{"formula": "Ni8Ga2Sb", "sg": "C2/m, #12", "xc": "HSEsol", "density of states within about 0.4 eV of the Fermi level [states/eV per atom]": 0.495}
{"formula": "TiMo4", "sg": "R-3m, #166", "xc": "HSE12s", "density of states within about 0.4 eV of the Fermi level [states/eV per atom]": 0.464}
{"formula": "NiAgIn4", "sg": "P4/mmm", "case": "neutral Ni-on-Ag antisite, 24-atom cell", "xc": "DFT-LDA", "density of states within about 0.4 eV of the Fermi level [states/eV per atom]": 0.440}
{"formula": "Cu2SnTe3", "sg": "Imm2", "xc": "vdW-DF2", "density of states within about 0.4 eV of the Fermi level [states/eV per atom]": 0.245}